Calculated properties

Task: estimate the r²SCAN+rVV10 result for SiH₂Cl₂/Si(111)-(2×2) adatom/rest-atom reconstruction (bare) (not dissociated, surface concentration 0.65E14 cm-2) (remark: at best metastable, as a reacted form is lower in r2SCAN+rVV10).
Answer: deformation energy of the surface 0.00 eV, adsorbate strain energy (distortion/interaction analysis) 0.00 eV, interaction energy (E_int) of the distorted fragments, adsorbate and surface -0.40 eV, E_ads,nl (nonlocal dispersion part of the adsorption energy) -0.25 eV, ZPE change on adsorption 0.01 eV and harmonic wavenumber of the highest-frequency adsorbate mode 2271 cm⁻¹

Q: What does DFT-r2SCAN give for an O atom (bonded to 1 In and 2 Ga; 2.57 Å from the defect) at an O vacancy (charge +2; the missing O was bonded to 2 Ga and 1 Zn; nearest metals Zn at 2.1 Å, Ga at 2.3 Å, Ga at 2.9 Å, Ga at 3.0 Å and Zn at 3.7 Å) in amorphous 1:2:1 indium-gallium-zinc oxide (remark: not checked against measurements; a learned potential made the glass; without the cell's charged background, about 0.2 eV higher per unit of positive charge; with the core hole its sign may differ)?
A: The initial-state O 1s core-level binding energy shift relative to the O average in the defect-free film is -0.24 eV and the O 1s BE shift (initial state only, same atom, defective minus pristine) is 0.09 eV.

Q: What does CCSD(T)//ωB97X-D3(BJ) give for the gas-phase dissociative ionization e⁻ + TaF4(SMe) → TaF3(SMe) + F⁺ + 2 e⁻ (remark: not checked against measurements)?
A: The thermochemical onset at 0 K is 23.31 eV.

Q: What does HSE06 on r²SCAN geometries give for a Ga atom (bonded to 5 O; to 4 O without the defect; 2.63 Å from the defect) at interstitial H (charge +1; as a hydroxyl; nearest metals Ga at 2.4 Å, Zn at 2.6 Å, Ga at 2.6 Å, Zn at 3.1 Å and Ga at 3.1 Å) in amorphous Ga-Zn mixed oxide with a molar Ga-to-Zn ratio of 5:1 (remark: such values missed their lab check; a learned potential made the glass; includes a lasting rearrangement of the glass)?
A: The NQCC C_Q for Ga-71 is 12.1 MHz.

Q: What does DFT-r2SCAN give for antimony incorporated on the nickel sublattice in NiSi (Pnma, no. 62)?
A: The Bader charge on Sb is 0.02 e, the Sb magnetic moment is 0 μB, the relaxation volume is 18.7 Å^3, the d_min(Sb-Si) is 2.56 Å and the d_min(Sb-Ni) is 2.61 Å.

Q: What does DFT-r2SCAN give for a defect pair of hafnium incorporated on the aluminum sublattice and an oxygen self-interstitial in sapphire (Al₂O₃) (q = +1)?
A: The net atomic charge from Bader analysis for one O atom 1.1 Å from the center of the defect is -0.76 e, the net atomic charge from Bader analysis for one O atom 1.7 Å from the center of the defect is -1.52 e, the net atomic charge from Bader analysis for one O atom 1.9 Å from the center of the defect is -1.56 e, the net atomic charge from Bader analysis for one O atom 2.0 Å from the center of the defect is -1.54 e, the net atomic charge from Bader analysis for one O atom 2.2 Å from the center of the defect is -0.94 e and the net atomic charge from Bader analysis for one Al atom 2.3 Å from the center of the defect is 2.50 e.

Q: What does optB88-vdW//rev-vdW-DF2 give for the reaction Ni(tmeda)Cl2* + AlI3* → Ni(tmeda)Cl* + AlClI3* on Al-terminated NiAl(100) (tmeda: tetramethylethylenediamine) (remark: the same calculation in rev-vdW-DF2 missed its lab check; the barrier may be far too high, as the path may not begin at the reactant's lowest pose; only an estimate, as no saddle converged; further bonds break past the saddle)?
A: The activation energy relative to the separately adsorbed reactants is 0.42 eV.

Task: estimate the HSE06 on r²SCAN geometries result for an O atom (bonded to 2 In, 1 Ga and 1 Zn; 3.75 Å from the defect) at an O vacancy (charge 0; the missing O was bonded to 2 In, 1 Ga and 1 Zn; nearest metals Ga at 2.2 Å, Zn at 2.2 Å, In at 2.3 Å, In at 2.6 Å and In at 3.0 Å) in amorphous In-Ga-Zn oxide (In:Ga:Zn = 2:1:1) (remark: such values missed their lab check; a learned potential made the glass; includes a lasting rearrangement of the glass).
Answer: ¹⁷O quadrupolar coupling constant C_Q -2.19 MHz

Q: What does DFT-r2SCAN give for an O atom (of a hydroxyl; neighbours Ga at 1.90 Å (which has 4 O), Ga at 1.93 Å (4 O); H at 1.000 Å; 1.0 Å from the defect) at interstitial H (charge +1; as a hydroxyl; nearest metals Ga at 2.4 Å, Zn at 2.5 Å, Ga at 2.5 Å, Ga at 2.6 Å and Zn at 3.3 Å) in amorphous Ga-Zn mixed oxide with a molar Ga-to-Zn ratio of 2:1 (remark: such values missed their lab check; a learned potential made the glass)?
A: The ¹⁷O quadrupolar coupling constant C_Q is 6.47 MHz and the EFG asymmetry parameter η is 0.41.

Task: estimate the HSE06 on r²SCAN geometries result for an O atom (bonded to 3 In and 1 Ga; 3.12 Å from the defect) at an O vacancy holding one H (charge -1; as H on metal; the missing O was bonded to 1 In, 1 Ga and 1 Zn; nearest metals In at 1.8 Å, Zn at 2.1 Å, Ga at 2.3 Å, In at 3.2 Å and In at 3.3 Å) in amorphous 2:3:1 indium-gallium-zinc oxide (remark: such values missed their lab check; a learned potential made the glass; it may ionize in a larger cell; metals trap two of the electrons, and in HSE06 such forms are almost never as stable as charge +1; includes a lasting rearrangement of the glass).
Answer: ¹⁷O quadrupolar coupling constant C_Q 2.78 MHz

Q: What does r²SCAN ΔSCF on r²SCAN+rVV10 geometries give for an F atom (in F4Ta; bonded to Ta, and to Hf of the surface; F-Ta 2.13 Å, F-surface Hf 2.08 Å) of reacted TaF5 (split into F4Ta (on Hf and O) and F (on Hf)) on pristine (-111) facet of m-HfO₂ (areal coverage of 0.76 per square nanometer) (remark: not checked against measurements; other products may be lower)?
A: The ΔBE F 1s vs. gaseous TaF₅ reference averaged over 5 F atoms bonded to Ta is -2.76 eV, the initial-state effect on the fluorine 1s binding-energy shift with respect to F bound to Ta in gas-phase TaF₅, an average over 5 such atoms is -1.23 eV and the final-state component of the F 1s core-level shift (CLS) vs. F bonded to Ta in gas-phase TaF₅, mean of 5 such atoms is -1.53 eV.

Q: What does PBEsol ΔSCF on r²SCAN+rVV10 geometries give for a C atom (in C2H6N; bonded to 3 H and N; one of 2 alike) of the adsorbed product of the step Ti(NMe2)4 → Ti(NMe2)3* + NMe2* on bare Ru(0001) surface (areal coverage of 0.99 per square nanometer) (remark: not checked against measurements; the product may have lower forms)?
A: The core-level C 1s binding-energy shift (relative to C bonded to 3 H and N in gaseous Ti(NMe2)4, a mean over 8 such atoms, after adding the adsorbate-free surface's work function) is -0.45 eV.

Q: What does DFT-HSE06 give for a vacancy of O next to a vacancy of Zr in HfZrO4 (Pc) (on the O site with 2 Hf + 1 Zr neighbours at a mean 2.11 Å, net spin 0 μB at charge +2 and 1 μB at charge +1, in a metastable form at charge +2) (remark: a lower electronic state was found; one charge would lose its carrier to a band; the host itself traps this carrier about as well)?
A: The transition level ε(+1/+2) measured from the VBM is -0.11 eV and the transition level ε(+1/+2) measured down from the CBM is 5.72 eV.

Q: What does rev-vdW-DF2 give for an ordered monolayer of the amine C12H27N (R-NH2 → RNH2*, R = dodecyl) on bare RuAl(110) surface (coverage 5.32 molecules nm⁻², 2 per surface cell) (remark: this kind of calculation missed its lab check; r2SCAN+rVV10's magnetism here may be an artefact)?
A: The monolayer height, measured from the uncoated surface's highest atom to the molecules' highest atom with H omitted is 16.2 Å.

Task: estimate the rev-vdW-DF2 result for the band of the O-H stretch of OH bonded to Hf and two Zr (one mode per cell) at the reacting site before the step O-HfCl3* + H2O → O-HfCl2(OH)* + HCl (earlier: HfCl4 binds at O-H and loses Cl as HCl) on hydroxylated (-111) face of monoclinic-phase ZrO₂ with bridge-bonded OH at an areal density of 4.5 nm⁻² (A_cell = 1.3 nm²) (remark: not checked against measurements).
Answer: infrared intensity I⊥ (per cell, field perpendicular to the surface plane) 8.4 km/mol

Task: estimate the DD-PBE0 on HSE06 geometries result for Sc on Si's site next to Sc on Si's site in 4H-SiC (P63mc) (4H polytype, charge -1, spin 1/2, on the quasi-cubic site of Si and the quasi-cubic site of Si, about C1 symmetry, nucleus: Sc with 4 C at 2.09 to 2.13 Å, part of the defect, 2.12 Å from the atom with the most spin).
Answer: spin density integrated over the atom's Voronoi cell 0.041 electrons